First-principles data

Within RPA@r²SCAN, CoGe2 (I4/mcm) is found to have an E_f of 0.0 eV/atom. Zr3HfCN3 (Amm2) was studied in GGA-PBEsol (remark: without LO-TO splitting), where its highest-frequency Γ mode without LO–TO splitting equals 619 cm^-1. NbWGe (P-62m) was studied in PET-OMAD-S (machine-learned potential), where its cell volume per atom equals 16 A^3/atom. Ti5Al (Cmmm) was studied in SevenNet-l3i5 (machine-learned potential), where its lowest zone-center optical phonon frequency (negative if imaginary) equals 117.4 cm^-1. Within PET-OMat-S (machine-learned potential), Mn4STe3 (R3m) (remark: not the ground state) is found to have an elastic stiffness c44 of 7.64 GPa, a VRH Poisson's ratio of 0.346, a polycrystalline P-wave velocity of 2.993 km/s, a transverse acoustic velocity v_T in polycrystalline form of 1.453 km/s and a Θ_D (elastic) of 157.7 K. Within SevenNet-l3i5 (machine-learned potential), Sc2NbPt6Ni3 (C2/m) is found to have a bulk elastic modulus of 197 GPa. Ti3SeS (Cmcm) (keeping the Zr3SeS lattice) was studied in PET-OMat-S (machine-learned potential) (remark: without LO-TO splitting), where its highest-frequency Γ mode without LO–TO splitting equals 363 cm^-1. Within r²SCAN, Co2Pt3Cu (P4/mmm) is found to have a cell volume per atom of 13 A^3/atom. HfSnSe4 (P-3m1) (superlattice period 2 + 2) was studied in r²SCAN+D3(BJ), where its lattice thermal conductivity (κ_xx + κ_yy + κ_zz)/3 at 300 K equals 6.511 W/m·K, its lattice thermal conductivity perpendicular to the c axis at 300 K equals 9.358 W/m·K and its average lattice thermal conductivity of the isotopically pure crystal at 300 K equals 6.622 W/m·K. BaPbSn2F8 (Imm2) was studied in WC, where its hole conductivity effective mass (directional harmonic mean) equals 2.245 m_0. Within PET-OMAD-S (machine-learned potential), WTaPd4 (P4/mmm) is found to have a VRH shear modulus G of 86.81 GPa, a Young's modulus E in the Hill approximation of 230.0 GPa, an elastic stiffness c11 of 351.9 GPa, an elastic stiffness c12 of 124.9 GPa, an elastic stiffness c13 of 174.7 GPa and an elastic stiffness c33 of 317.1 GPa. Within vdW-DF2, V2MoIr (Fm-3m) is found to have an E_f of -0.3 eV/atom.